With PBEsol, we obtain for Si: the Si(001) surface with 2 B and 4 H added, structure 76dc1f an energy referenced to the starting point of -0.49 eV.